We ran ωB97X-D3(BJ) on gaseous ZrCl3(NEtMe)⁻ (doublet, anion of: trichloro(ethylmethylamido)zirconium) and found that its zero-point energy is 3.069 eV.

We ran rev-vdW-DF2//r2SCAN+rVV10 on the reaction SiH2(g) + Cl* → SiH2Cl* (insertion in a surface bond) at a surface Si atom on chlorine-covered silicon (111) surface (1.15 nm² cell) (remark: not checked against measurements; a structure isn't fully relaxed; other bonds change too; the saddle covers only part of the step; the saddle may be that of another motion) and found that its transition-state energy (relative to the separated reactants) is -0.18 eV.

When an O atom (bonded to 4 In at 2.16 to 2.25 Å) in amorphous In-Ga oxide (In:Ga = 1:1) (defect-free, quenched sample 3) is calculated with HSE06 on r2SCAN geometries (remark: such values missed their lab check; a learned potential made the glass), the quadrupole coupling C_Q of ¹⁷O is 4.08 MHz.

When the reaction N-H* + MoCl5 → N-MoCl4* + HCl at a full inhibitor layer of hexafluoroacetylacetone (enol) (bound by Hhfac + NH2* → C5HO2F6* + NH3; 1.7 per nm²), less one molecule per cell, on NH<sub>2</sub>/NH-terminated amorphous Si<sub>3</sub>N<sub>4</sub> (4.3 NH<sub>2</sub>/nm², 4.3 NH/nm²) (1.16 nm² cell, gas at 10 Pa) is calculated with transition-state theory on rev-vdW-DF2//r2SCAN+rVV10 (remark: not checked against measurements; its edge-sharing tetrahedra may be unusually reactive; one patch of a glass that a learned potential made; the slab has a lower form; with estimated vibrations), the Arrhenius activation energy of the reaction from the adsorbed state (400 °C) is 1.09 eV, the log10 of the rate constant of the reaction from the adsorbed state in s⁻¹ (400 °C) is 5.0, the log10 of the reverse rate constant in s⁻¹ (400 °C) is 10.4 and the log10 of the reaction probability per collision (400 °C) is -4.8.

When SiH<sub>3</sub>SiH<sub>2</sub>_ad → SiH<sub>3</sub>_ad + SiH<sub>2</sub>_ad on ZrSi<sub>2</sub>(021) (Si-term., c < a < b) is calculated with harmonic transition-state theory on RPBE//rev-vdW-DF2, the log10 of the forward rate constant in s⁻¹ (200 °C) is 7.6, the log10 of the forward rate constant in s⁻¹ (300 °C) is 8.5, the log10 of the forward rate constant in s⁻¹ (400 °C) is 9.2 and the log10 of the backward rate constant in s⁻¹ (300 °C, per site at unit coverages) is 2.6.

We ran rev-vdW-DF2 on CF<sub>3</sub>C(O)CHC(CF)O adsorbed on the Ru(0001) surface and found that its shortest bond from adsorbate O to surface Ru is 2.01 Å, its shortest bond from adsorbate C to surface Ru is 2.03 Å, its longest O-C bond length within the adsorbate is 1.42 Å, its longest C-C bond length within the adsorbate is 1.53 Å and its longest C-F bond length within the adsorbate is 1.39 Å.

We ran rev-vdW-DF2 on r2SCAN+rVV10 geometries on the reaction Si-C + H2O → Si-OH + H-C of one molecule with one Si-C bond in hydrogenated amorphous silicon carbide (SiC:H) with 42% H (modelled as Si40C44H60) (at one 1.91 Å bond picked for a low product, with the attacked Si bonded to 1 H and 3 C, and the leaving C to 1 H and 3 Si at angles of 101°, 103° and 131° to the bond) (remark: barely checked against measurements; the glass is a bond-switching model; probably about 0.2 eV too low, to judge by coupled cluster on molecules) and found that its transition-state energy (relative to the free gas and the empty glass) is 1.26 eV and its activation barrier (from the molecule's lowest state beside the bond) is 1.34 eV.

We ran harmonic transition-state theory on r2SCAN+rVV10//rev-vdW-DF2 on the elementary step Al(CH<sub>3</sub>CH(CH<sub>2</sub>)CH<sub>3</sub>)I2* → I* + Al(CH<sub>3</sub>CH(CH<sub>2</sub>)CH<sub>3</sub>)I* on the Al termination of Al<sub>3</sub>Ti(110) (remark: the same calculation in rev-vdW-DF2 missed its lab check on barriers) and found that its log10 of the backward rate constant in s⁻¹ (300 °C, per site at unit coverages) is 11.6 and its log10 of the reaction probability per collision from the gas (300 °C) is 0.0.

We ran ωB97M-V//ωB97X-D3(BJ) on gaseous CuCl(PMe3) (name: chloro(trimethylphosphine)copper) (remark: the ion is at best metastable) and found that its Cu 4s share of the extra electron's orbital in the relaxed anion is 62 %, its P 3s share of the extra electron's orbital in the relaxed anion is 5 %, its P 3p share of the extra electron's orbital in the relaxed anion is 5 %, its share of the extra electron's orbital in the relaxed anion that lies outside the free atoms' occupied shells is 21 % and its root-mean-square radius of the extra electron's orbital in the relaxed anion is 2.8 Å.

When the reaction GaCH3(g) + H* → GaH(CH3)* (insertion in a surface bond) at a surface Al atom on AlN(0001) surface with hydrogen adatoms (H on three top atoms in four, 1.00 nm² cell) is calculated with r2SCAN+rVV10 (remark: not checked against measurements; the saddle may be that of another motion), the activation barrier (from the adsorbed state) is 1.43 eV and the transition-state energy (relative to the separated reactants) is -1.50 eV.

When a surface O atom (bonded to Si, and to W of the adsorbate; 0.1 Å below the adsorbate-free surface's top heavy atom) beside the adsorbed product of the step O-WF5* + Si2H6 → O-WHF4* + SiH2(SiH3)F (earlier: WF6 binds at O-H and loses F as HF) on (101)-oriented α-cristobalite SiO<sub>2</sub> with a single-silanol surface concentration of 4.9 × 10¹⁴ cm⁻² (coverage 0.61 per nm²) is calculated with r2SCAN ΔSCF on r2SCAN+rVV10 geometries (remark: its lab check passed, but had no case like this; the product may have lower forms), the core-level O 1s binding energy (from the vacuum level of the adsorbate-free surface, calibrated to one measured line) is 538.11 eV, the core-level O 1s binding-energy shift (relative to the substrate's own line) is 0.14 eV, the initial-state part of the O 1s shift (relative to the substrate's own line) is 0.86 eV and the final-state (screening) part of the O 1s shift (relative to the substrate's own line) is -0.72 eV.

We ran r2SCAN on Si_2O≡Si dangling bond near the Si(001)/SiO<sub>2</sub> interface (1.2 Å into the Si from interface 1, total charge 0, reaction: Si• + NH3 → Si-NH2 + H) (remark: one path at one site in one model; the released atom ends up bonded, not free; an end point may not be fully relaxed; more than one step, with one saddle converged; the path dips below its end; not checked against measurements) and found that its reverse barrier is 0.61 eV.